Calculated properties

Compound & Symmetry & System & Functional & Remark & Result \\
\hline
α-Al2O3 & R-3c & Hf on Al's site next to interstitial H, net spin 1 μB at charge +1 and 0 μB at charge 0 & DFT-r2SCAN & one charge is never the lowest (negative U); such values missed their lab check & emission width at 0 K (electron capture at charge +1) 0.76 eV \\
fluorinated monoclinic HfO2(-111), with 18.3 F per nm² & - & reaction Hf* + 4 F* + 2 CH3OH(g) → Hf vacancy + HfF2(OCH3)2(g) + 2 HF(g) at a top Hf atom (originally bonded to 6 F; already out on the surface, 6.3 Å from its lattice site), in a rebuilt form of the surface, 1.31 nm² cell & ωB97M-V//r2SCAN+rVV10 & r2SCAN+rVV10 missed its lab check on which materials etch; the surface has many rebuilt forms, and lower ones may exist; the surface is metastable, as it has a lower form & overall reaction energy per atom removed 3.34 eV \\